Computed values

[transition-state theory on HSE06-D3(BJ)//r2SCAN+rVV10 with a ωB97M-V cluster correction] SiO₂ (amorphous, free surface OH: 1.4 nm⁻²), etch step (*O)3SiF + HF(g) + H2O(g) → (*O)2SiF2 + *OH + H2O(g) (HF breaking the Si-O back bond, with H2O as the proton's relay), at the Si that starts bonded to F at 1.58, O at 1.62, O at 1.64 and O at 1.66 Å, whose 1.66 Å bond breaks, 1.45 nm² cell (remark: r2SCAN+rVV10 missed its lab check on barriers; a lower adsorbed state, with the proton already passed, may exist; one patch of a glass that a learned potential made; one site of one small amorphous model; the surface is metastable, as it has a lower form): base-10 logarithm of the first-order rate constant in s⁻¹ for reaction of the adsorbed reactant at 25 °C = 5.2, base-10 logarithm of the first-order rate constant in s⁻¹ for reaction of the adsorbed reactant at 250 °C = 8.1, base-10 logarithm of the first-order rate constant in s⁻¹ for reaction of the adsorbed reactant at 600 °C = 9.6
[transition-state theory on rev-vdW-DF2//r2SCAN+rVV10] otherwise H-covered Si(001) with a (2×1) reconstruction, reaction SiH2CH3* + H* → SiH2* + CH4(g) (elimination from an adsorbed fragment; the group's CH3 leaves with the other site's H) at neighbouring atoms of two dimers in one row (Ge-SiH2CH3 and Ge-H), 2.36 nm² cell (remark: not checked against measurements): log k (base 10, s⁻¹), 400 °C = -4.6, log k (base 10, s⁻¹), 600 °C = -0.6, log k (base 10, s⁻¹), 800 °C = 1.9, log k (base 10, s⁻¹), 1000 °C = 3.6
[transition-state theory on HSE06-D3(BJ)//r2SCAN+rVV10] 2×1-reconstructed Si(001) with unrebonded SB steps, otherwise H-terminated, reaction Si2H5* + H* → SiH2* + SiH4(g) (elimination from an adsorbed fragment; the group's SiH3 leaves with the other site's H) at two neighbouring atoms of a step's edge (Si-Si2H5 and Si-H), 4.73 nm² cell (remark: not checked against measurements): log k (base 10, s⁻¹), 400 °C = -6.3, log k (base 10, s⁻¹), 600 °C = -1.8, log k (base 10, s⁻¹), 800 °C = 1.0, log k (base 10, s⁻¹), 1000 °C = 3.0
[transition-state theory on rev-vdW-DF2//r2SCAN+rVV10] hydroxylated HfO₂ (monoclinic) (-111), 2.3 terminal + 2.3 bridging OH/nm^2, reaction O-SiMe2(NMe2)* + H2O → O-SiMe2(OH)* + HNMe2 (co-reactant's ligand exchange; following O-H* + SiMe2(NMe2)2 → O-SiMe2(NMe2)* + HNMe2; the grafted Si is bonded to one O of the surface), 1.31 nm² cell (remark: r2SCAN+rVV10 missed its lab check on barriers; a higher saddle may lie on the way; the barrier may be largely the molecule's release from another site): log₁₀ of the first-order rate constant for reaction from the adsorbed state, in s⁻¹, at 400 °C = -3.0
[transition-state theory on ωB97M-V//r2SCAN+rVV10] hydroxylated α-Al2O3(0001), with 15.3 bridging OH per nm², reaction O-H* + SiH2Cl2 → O-SiH2Cl* + HCl (first ligand exchange), 1.37 nm² cell (remark: r2SCAN+rVV10 missed its lab check on barriers; the products lie above the transition state): log₁₀ of the first-order rate constant for reaction from the adsorbed state, in s⁻¹, at 300 °C = 9.7, log₁₀ of the first-order rate constant for reaction from the adsorbed state, in s⁻¹, at 400 °C = 10.0
[transition-state theory on ωB97M-V//r2SCAN+rVV10] (0001) surface of β-Si₃N₄ covered by 6.0 NH₂ and 6.0 NH per nm², reaction N-H* + W(NtBu)2(NMe2)2 → N-W(NtBu)2(NMe2)* + HNMe2 (first ligand exchange), 1.50 nm² cell (remark: r2SCAN+rVV10 missed its lab check on barriers): log₁₀ of the first-order rate constant for reaction from the adsorbed state, in s⁻¹, at 100 °C = 0.5, log₁₀ of the first-order rate constant for reaction from the adsorbed state, in s⁻¹, at 200 °C = 3.0, log₁₀ of the first-order rate constant for reaction from the adsorbed state, in s⁻¹, at 300 °C = 4.7, log₁₀ of the first-order rate constant for reaction from the adsorbed state, in s⁻¹, at 400 °C = 5.8
[transition-state theory on RPBE//r2SCAN+rVV10] otherwise Cl-covered Ge(001) with a (2×1) reconstruction, reaction H* + H* → H2(g) (recombinative desorption) at the two atoms of one dimer (Ge-H and Ge-H), 2.56 nm² cell (remark: r2SCAN+rVV10 missed its lab check on barriers): log k (base 10, s⁻¹), 300 °C = -2.4, log k (base 10, s⁻¹), 400 °C = 0.0, log k (base 10, s⁻¹), 500 °C = 1.8
[transition-state theory on r2SCAN+rVV10] otherwise H-covered 4H-SiC(000-1) with bilayer steps, reaction Br* + H* → HBr(g) (recombinative desorption) at two neighbouring atoms of a step's edge (Si-Br and Si-H), 2.62 nm² cell (remark: this method missed its lab check on barriers; a spin crossing wasn't calculated; the products lie above the transition state; the saddle may be that of another motion): log k (base 10, s⁻¹), 1100 °C = 1.0, log k (base 10, s⁻¹), 1350 °C = 3.2, log k (base 10, s⁻¹), 1600 °C = 4.8
[transition-state theory on rev-vdW-DF2//r2SCAN+rVV10] clean InN(0001)-2×2 with In adatoms, reaction SiH4(g) → SiH3* + H* (dissociative adsorption; SiH3 goes to the In adatom and H to the In rest atom) at an adatom and the nearest rest atom (bare In and bare In), 1.30 nm² cell (remark: r2SCAN+rVV10 missed its lab check on barriers; other bonds change too): log₁₀ of the first-order rate constant for reaction from the adsorbed state, in s⁻¹, at 400 °C = 9.2, log₁₀ of the first-order rate constant for reaction from the adsorbed state, in s⁻¹, at 550 °C = 9.5, log₁₀ of the first-order rate constant for reaction from the adsorbed state, in s⁻¹, at 700 °C = 9.7
[transition-state theory on r2SCAN+rVV10] bare CoO(100), ligand transfer O* + SF4 → O-SF3* + F*, which hands F to a top Co atom (originally bonded to 5 O), 1.42 nm² cell (remark: not checked against measurements; a higher saddle may lie on the way; a surface atom is also pulled from its site): log10 of the first-order rate constant in s⁻¹ for reaction of the adsorbed reactant at 150 °C = -2.6, log10 of the first-order rate constant in s⁻¹ for reaction of the adsorbed reactant at 250 °C = 0.3, log10 of the first-order rate constant in s⁻¹ for reaction of the adsorbed reactant at 350 °C = 2.4
[transition-state theory on r2SCAN+rVV10] Ti(0001) with a terrace Cl density of 3.4 per nm², etch step *TiCl + *Cl → TiCl2(g) (the Ti is an adatom, and takes Cl from the terrace), 1.19 nm² cell (remark: not checked against measurements; r2SCAN+rVV10's magnetism here may be an artefact; the products lie above the transition state): base-10 logarithm of the rate constant over the barrier, in s⁻¹, at 25 °C = 9.4, base-10 logarithm of the rate constant over the barrier, in s⁻¹, at 250 °C = 10.7, base-10 logarithm of the rate constant over the barrier, in s⁻¹, at 600 °C = 11.5
[transition-state theory on RPBE//r2SCAN+rVV10] amorphous HfF₄, ligand transfer F* + Hacac → acac* + HF, which hands acac to a top Hf atom (originally bonded to 6 F), 1.39 nm² cell (remark: r2SCAN+rVV10 missed its lab check on barriers; a higher saddle may lie on the way; one site of one small amorphous model; the products lie above the transition state): log10 of the first-order rate constant in s⁻¹ for reaction of the adsorbed reactant at 150 °C = 2.1, log10 of the first-order rate constant in s⁻¹ for reaction of the adsorbed reactant at 250 °C = 4.0, log10 of the first-order rate constant in s⁻¹ for reaction of the adsorbed reactant at 350 °C = 5.4
[transition-state theory on rev-vdW-DF2//r2SCAN+rVV10] amorphous Si2N2O with 1.7 NH2, 3.4 OH and 3.4 NH per nm², reaction NH2* + aniline → NHPh* + NH3 (surface group's replacement), 1.18 nm² cell (remark: not checked against measurements; a higher saddle may lie on the way; its edge-sharing tetrahedra may be unusually reactive; one patch of a glass that a learned potential made): log10 of the first-order rate constant in s⁻¹ for barrier crossing from the adsorbed state at 100 °C = -7.9, log10 of the first-order rate constant in s⁻¹ for barrier crossing from the adsorbed state at 200 °C = -3.8, log10 of the first-order rate constant in s⁻¹ for barrier crossing from the adsorbed state at 300 °C = -1.1, log10 of the first-order rate constant in s⁻¹ for barrier crossing from the adsorbed state at 400 °C = 0.8
[transition-state theory on rev-vdW-DF2//r2SCAN+rVV10] InP(100)-(2×2), ending in P dimers with one H each, etch step *In + *PH + HCl(g) + H2O(g) → *In-Cl + *PH-H + H2O(g) (HCl splitting its H-Cl bond over In and PH, with H2O as the proton's relay), 1.39 nm² cell (remark: not checked against measurements; a lower path may exist): log10 of the first-order rate constant in s⁻¹ for reaction of the adsorbed reactant at 25 °C = 1.0, log10 of the first-order rate constant in s⁻¹ for reaction of the adsorbed reactant at 250 °C = 5.8, log10 of the first-order rate constant in s⁻¹ for reaction of the adsorbed reactant at 600 °C = 8.3